Simulation summary

[DFT (r2SCAN)] Cs1 K1 O3 Se1 (#164): average Bader volume per Cs atom = 34.1 Å3, average Bader volume per K atom = 19.9 Å3, average Bader volume per Se atom = 19.3 Å3, average Bader volume per O atom = 17.8 Å3
[DFT (r2SCAN)] I1 S8 Si2 Tb3 (#15): hole effective mass along a* = 0.96 m₀, hole mass along the b-axis = 3.1 m₀, m_h* along c = 4.6 m₀
[r²SCAN+rVV10] C12H8O14Sr2 (P-1): rigidity modulus = 18.8 GPa, E = 47.7 GPa, Poisson ratio = 0.27, mass density = 2.37 g/cm^3, bulk modulus = 28.1 GPa, Ranganathan–Ostoja-Starzewski anisotropy index = 6.4
[r²SCAN + spin-orbit coupling] Al1 Co1 Ni1 Zn1 (#216): orbital moment of Co for c-axis magnetisation = 0.039 μ_B, orbital moment of Ni for c-axis magnetisation = 0.004 μ_B, local orbital moment on Co for spin quantisation along the a axis = 0.044 μ_B, local orbital moment on Ni for spin quantisation along the a axis = -0.002 μ_B